[PBEsol] ordered Ga3.5Al3.5O6F [R-3], well-separated dopants: DOS within ~0.4 eV of EF = 0.099 states/eV per atom
[HSEsol] Mg5GaSn [P4/mmm]: DOS within ~0.4 eV of EF = 0.254 states/eV per atom
[r2SCAN] Y8Cu5AuZn2 [I4/mmm]: DOS within ~0.4 eV of EF = 0.646 states/eV per atom, alloy formation enthalpy from the P4/mmm parent compounds Y4Au3Zn and Y4Cu3Zn = 0.893 meV per atom
[HSE06] NiZr2Si3 [Fmmm]: DOS within ~0.4 eV of EF = 0.203 states/eV per atom